Computed values

With r²SCAN+U, we obtain for triclinic MgNb₄VO₁₂ (#1) a nearest neighbours (Nb–O) of 1.86 Å, a nearest neighbours (Mg–O) of 2.03 Å and a nearest neighbours (V–O) of 2.09 Å.

Calculations on rhombohedral KBi₂SbO₆ (#146) with r2SCAN yield a nearest neighbours (Sb–O) of 1.98 Å, a nearest neighbours (Bi–O) of 2.31 Å and a nearest neighbours (K–O) of 2.55 Å.